Q: What does rVV10 give for the neutral Ge self-interstitial in Ge2VF8 (#12) (33-atom cell)?
A: The largest displacement magnitude among host-lattice atoms is 0.787 Å.

Q: What does r²SCAN give for a (0 1 0)-oriented TiSiGe surface (#43) (4.3 Å film)?
A: The electronic density of states near the Fermi level (within about 0.2 eV) is 0.674 states/eV per atom.

Q: What does r²SCAN give for a (1 0 0)-oriented SrPtZn surface (#129) (10.8 Å film)?
A: The average nearest-neighbor distance is 2.752 Å, the slab thickness between the outermost nuclei is 8.707 Å and the min. internuclear distance is 2.518 Å.

Q: What does HSE06 give for a (10-10)-oriented Ti2Si surface (#189) (11.8 Å film) (remark: doubtful: it includes the strain energy of another functional's geometry)?
A: The surface energy per unit area is 2.58 J/m².

Task: estimate the r2SCAN+SOC result for a (10-10)-oriented Y3As2Bi surface (#164) (3.6 Å film).
Answer: ionisation energy 3.85 eV

Q: What does PET-OMAD-S (machine-learned potential) give for a Te-on-Se substitution (site 2 of 3) in Pb7S4Se3 (#1) (1 in 6)?
A: The substitutional energy is 0.64 eV.

Task: estimate the r²SCAN result for a neutral vacant Se site (site 1 of 6) in Cd5ZnSe6 (#156) (36-atom cell).
Answer: avg. 1NN radial relaxation around the defect (+ outward, − inward) -0.498 Å and largest displacement magnitude among host-lattice atoms 0.772 Å

Task: estimate the PBEsol result for a neutral vacant Cs site in CsBaIrH6 (#216) (72-atom cell).
Answer: avg. 1NN radial relaxation around the defect (+ outward, − inward) -0.073 Å and largest displacement magnitude among host-lattice atoms 0.173 Å

Q: What does optB88-vdW give for the neutral Y self-interstitial in Y2RuPt3Ga4 (#115) (30-atom cell, from the pure elements) (remark: doubtful: it includes the strain energy of another functional's geometry)?
A: The formation enthalpy is 3.04 eV.

Q: What does r²SCAN give for a Cu-on-Si substitution in akimotoite (magnesium metasilicate) (1 in 8)?
A: The net μ_spin per cell is 1 μB and the largest single-site spin moment (m_max) is 0.566 μB.

Task: estimate the HSE06+D3(BJ) result for a sheet of Zr3Se4Te2 (#12) (1 layer) (remark: doubtful: it includes the strain energy of another functional's geometry).
Answer: formation enthalpy -1.19 eV per atom

Q: What does PBEsol give for a (0 0 1)-oriented Sr2CuP2O8 surface (#12) (18.8 Å film) (remark: not the ground state)?
A: The conduction band minimum below the vacuum level is 4.99 eV.